a-Ta$_2$O$_5$, reaction Ta-O + HBr → Ta-Br + H-O of one molecule with one Ta-O bond, after reaction at one 2.01 Å bond chosen for a low-lying TS, a site with 5 O neighbors on the attacked Ta and 3 Ta on the leaving O, at 100° and 141° to the bond by r2SCAN+rVV10 (remark: a learned potential made the glass; the attacked bond doesn't fully break) → Bader charge of the attacked Ta 2.87 e, Bader charge of the leaving O -1.33 e, Bader charge of the molecule's Br -0.52 e, Bader charge of the transferred H 0.62 e